Crystal & Symmetry & Case & Theory & Remark & Result \\
\hline
Cu & Fm-3m & in shear on (111) along [-1-12], other stresses relaxed & RPBE & the same calculation in r2SCAN missed its lab check; in r2SCAN an instability sets in before the peak & ideal shear strength (first maximum of the true stress) 8.16 GPa \\
LiIrIn2 intermetallic & Fm-3m & r2SCAN structure & r2SCAN + Boltzmann transport with a constant mean free path & this method missed its lab check & Hall carrier concentration n_H at 295 K (from the magnitude of the mean R_H) 8.75 ×10²² cm⁻³; μ_Hall/ℓ (T = 295 K, MFP ℓ in nm) 0.731 cm²/(V s) \\
amorphous 1:3:6 indium-gallium-zinc oxide & - & In atom (with a share of the trapped electrons; neighbours O at 2.11, 2.24, 2.30 and 2.32 Å; nearest metal Zn at 2.89 Å; 1.76 Å from the defect) at an O vacancy (charge 0; the missing O was bonded to 1 In, 1 Ga and 1 Zn; nearest metals Ga at 1.7 Å, In at 1.8 Å, Zn at 2.5 Å, Zn at 3.3 Å and Zn at 3.5 Å) & DFT-r2SCAN & such values missed their lab check, which had only other elements; a learned potential made the glass & ¹¹⁵In nuclear quadrupole coupling constant (C_Q) -232 MHz; asymmetry η_Q of the quadrupole coupling tensor 0.21 \\
gaseous Mg(SH) & - & name: (sulfanyl)magnesium & ωB97X-D3(BJ) & - & harmonic vibrational frequency of mode 1 of 3 (ascending order) 430 cm-1; harmonic vibrational frequency of mode 2 of 3 (ascending order) 499 cm-1; harmonic vibrational frequency of mode 3 of 3 (ascending order) 2733 cm-1 \\
chlorinated monoclinic HfO2(-111), with 2.3 terminal Cl and 6.9 bridging Cl per nm² & - & recoil ejection of Cl from the surface, kick along the outward normal to the Cl atom, which has 2 Cl-Hf bonds to the surface and lies 0.69 Å below the highest atom, 1.31 nm² cell at 0 K, one trajectory after a recoil of 6.276 eV & r2SCAN molecular dynamics & - & height gained by the chlorine atom after 98.29 fs 3.56 Å \\
otherwise H-passivated Si(001)-2×1 surface & - & reaction SiHCl3(g) → SiHCl2* + Cl* (dissociative adsorption; SiHCl2 goes to the Si atom and Cl to the Ga atom) at the two atoms of one dimer (bare Si and bare Ga), 2.36 nm² cell & HSE06-D3(BJ)//r2SCAN+rVV10 & not checked against measurements; its electronic state is in doubt & reaction energy from separated reactants to product -1.50 eV \\
nickel silicide (NiSi) & Pnma & B hopping between interstitial positions, at the highest saddle for diffusion along [100], B next to 3 Si and 3 Ni & DFT-r2SCAN & - & minimum B-Si distance 1.90 Å; minimum B-Ni distance 1.90 Å; distance between the B atom and the closest Si site of the perfect lattice 1.42 Å; boron hopping distance 2.14 Å \\
alpha-quartz SiO2 & - & Ir interstitial defect, charge +1, spin 1, about C2 symmetry, nucleus: Ir with 2 O at 2.08 Å, part of the defect and with the most spin & DFT-HSE06 & - & local spin population from Voronoi analysis 1.693 electrons; atomic s spin population ρ_s (PAW sphere) 0.677 electrons; integrated p spin density inside the atomic PAW sphere 0.006 electrons; d-projected spin magnetization within the atom's PAW sphere 1.388 electrons \\
corundum (Al2O3) & - & O vacancy complexed with a N substitutional on O, charge +2, spin 1/2, about C1 symmetry, nucleus: O with 4 Al at 1.83 to 2.03 Å, 2.78 Å from the atom with the most spin & r2SCAN on HSE06 geometries & in a test radical the isotropic part was over 25% off the all-electron value & isotropic ¹⁷O hyperfine constant A_iso -10.9 MHz; uniaxial hyperfine constant b of the oxygen-17 nucleus (A∥ = a + 2b) -5.96 MHz \\
gas-phase electron-impact dissociative ionization ZrCl(NH2) + e⁻ → NH2⁺ + ZrCl + 2e⁻ & - & - & PBE0-D3(BJ)//ωB97X-D3(BJ) & not checked against measurements; a ground state's spin is unsure & minimum energy thermochemically required for the reaction at 0 K 15.44 eV \\
Li2AgSn2 intermetallic & I41/amd & r2SCAN structure & LAK & - & average carrier speed at the Fermi level 9.19 ×10⁵ m/s \\
amorphous oxide of Ga and Zn in the atomic ratio 1:5 & - & Zn atom (neighbours O at 1.91, 1.96, 2.01 and 2.17 Å; nearest metal Zn at 2.94 Å; 3.06 Å from the defect) at interstitial H (charge 0; as H on metal; nearest metals Zn at 1.7 Å, Zn at 1.8 Å, Zn at 3.1 Å, Zn at 3.3 Å and Ga at 3.3 Å) & HSE06 on r2SCAN geometries & a learned potential made the glass; the structure isn't a minimum in HSE06; this form is never the stable one in HSE06 & s contribution to the local spin moment in the PAW sphere -0.002 electrons; p component of the local spin magnetization in the PAW sphere -0.002 electrons; local d spin magnetization in the PAW sphere 0.004 electrons \\